Calculated properties

Formula; System; Functional; Remark; Initial-state O 1s core-level binding energy shift relative to the O average in the defect-free film [eV]; Initial-state O 1s core-level binding energy shift relative to the same atom in the defect-free structure [eV]
a-InGaZnO4; "O atom (bonded to 1 In, 1 Ga and 1 Zn; 2.96 Å from the defect) at an O vacancy holding one H (charge -1; as H on metal; the missing O was bonded to 1 In, 1 Ga and 1 Zn; nearest metals Zn at 2.0 Å, In at 2.1 Å, Ga at 2.2 Å, Ga at 2.6 Å and Ga at 2.9 Å)"; r²SCAN; "not checked against measurements; a learned potential made the glass; it may ionize in a larger cell; metals trap two of the electrons, and in HSE06 such forms are almost never as stable as charge +1; without the cell's charged background, about 0.2 eV higher per unit of positive charge; with the core hole its sign may differ"; -0.26; -0.16